Simulation summary

Ba3Ti2NbO9 (P-3m1) by r2SCAN+U → ⟨q_Bader⟩(Ba) 1.57 e, ⟨q_Bader⟩(Ti) 2.26 e, ⟨q_Bader⟩(Nb) 2.71 e, ⟨q_Bader⟩(O) -1.33 e
Sr5Au4Sn (P4/mmm, No. 123) by r2SCAN → ⟨q_Bader⟩(Sr) 1.35 e, ⟨q_Bader⟩(Au) -1.35 e, ⟨q_Bader⟩(Sn) -1.33 e
NbV2Pt8 (C2/m, No. 12) by r2SCAN → ⟨q_Bader⟩(Nb) 1.71 e, ⟨q_Bader⟩(V) 1.37 e, ⟨q_Bader⟩(Pt) -0.56 e
CsNaFe9(PO4)6F2 (P-1, No. 2) by r2SCAN+U → ⟨q_Bader⟩(Cs) 0.89 e, ⟨q_Bader⟩(Na) 0.91 e, ⟨q_Bader⟩(Fe) 1.54 e, ⟨q_Bader⟩(P) 3.88 e, ⟨q_Bader⟩(O) -1.55 e, ⟨q_Bader⟩(F) -0.83 e